Calculated properties

Formula  Space group  System  Method  Coherence fraction κC/κL at room temperature (HSE06 phonon BTE, one element's mass changed) [%]  HSE06-BTE ratio of four-phonon to total scattering for heat-conducting modes at room temperature, with the mass of one atomic species altered [%]  Median mean free path for heat conduction at room temperature from the phonon Boltzmann equation with HSE06 and a modified mass for one element [nm]  a-axis lattice thermal conductivity at room temperature (BTE, HSE06, atomic mass of one element modified) [W/(m·K)]  HSE06 phonon thermal conductivity in the b direction at room temperature from Boltzmann transport theory with one element's mass artificially altered [W/(m·K)]  c-axis lattice thermal conductivity κl at room temperature from Boltzmann transport with the HSE06 hybrid functional and a modified mass for one element [W/(m·K)]
delafossite CuGaO2  -  temperature: 300, mass of: O, mass: 4.0  Boltzmann equation in the hybrid HSE06, with O's mass set to 4  0.22  10.6  146.1  36.74  36.74  73.47
GaInNi2Ta2  P-4m2, #115  temperature: 300, mass of: Ni, mass: 195.0  Boltzmann equation in the hybrid HSE06, with Ni's mass set to 195  0.69  3.8  47.4  13.72  13.72  11.39
Hf2Ta2O9  P2/m  temperature: 300, grain: 20, mass of: Hf, mass: 118.7  Boltzmann equation in the hybrid HSE06, with Hf's mass set to 118.7  4.00  8.0  23.1  15.08  13.05  5.57
BiMgO5V  P2_1/c, #14  temperature: 300, mass of: Bi, mass: 45.0  Boltzmann equation in the hybrid HSE06, with Bi's mass set to 45  18.85  9.2  24.6  3.39  2.71  3.57
cubic BaO3Sn  -  temperature: 300, grain: 20, mass of: O, mass: 4.0  Boltzmann equation in the hybrid HSE06, with O's mass set to 4  3.16  9.7  19.1  13.17  13.17  13.17
AlO4V  Cmcm, #63  temperature: 300, mass of: Al, mass: 88.9  Boltzmann equation in the hybrid HSE06, with Al's mass set to 88.9  2.10  2.8  67.3  17.59  14.57  12.28
Mg2ZnV2O8  I-4  temperature: 300, mass of: Zn, mass: 24.3  Boltzmann equation in the hybrid HSE06, with Zn's mass set to 24.3  61.48  17.8  4.1  1.85  1.85  1.10
Nd4O12Ti3  R-3, #148  temperature: 300, mass of: Nd, mass: 247.0  Boltzmann equation in the hybrid HSE06, with Nd's mass set to 247  35.06  24.9  5.7  1.92  1.92  1.77
CsO3Pa  R-3, #148  temperature: 300, mass of: Pa, mass: 180.9  Boltzmann equation in the hybrid HSE06, with Pa's mass set to 180.9  8.78  10.3  6.6  3.04  3.04  0.86
roquesite (CuInS2)  -  temperature: 300, mass of: Cu, mass: 114.8  Boltzmann equation in the hybrid HSE06, with Cu's mass set to 114.8  2.15  17.6  146.7  4.63  4.63  5.13
Be2MgN2  P-3m1, #164  temperature: 300, grain: 20, mass of: Mg, mass: 11.5  Boltzmann equation in the hybrid HSE06, with Mg's mass set to 11.5  0.50  5.5  39.8  71.96  71.96  40.77
BaNb2O6  Pbcn, #60  temperature: 300, mass of: Ba, mass: 207.2  Boltzmann equation in the hybrid HSE06, with Ba's mass set to 207.2  22.97  12.2  10.5  1.75  1.27  2.68
YScO2Se  P3m1  temperature: 300, mass of: Sc, mass: 88.9  Boltzmann equation in the hybrid HSE06, with Sc's mass set to 88.9  3.15  7.8  25.6  6.22  6.22  6.22
Al3Ge2Sb3  R3m, #160  temperature: 300, mass of: Ge, mass: 122.0  Boltzmann equation in the hybrid HSE06, with Ge's mass set to 122  0.70  12.8  136.2  25.67  25.67  17.34
HfLa2O5  Pnma, #62  temperature: 300, mass of: Hf, mass: 48.0  Boltzmann equation in the hybrid HSE06, with Hf's mass set to 48  10.14  4.0  55.8  3.66  6.73  3.61
Ge4Si2Sn  P-1, #2  temperature: 300, mass of: Si, mass: 72.6  Boltzmann equation in the hybrid HSE06, with Si's mass set to 72.6  1.07  6.3  518.9  26.07  25.67  26.53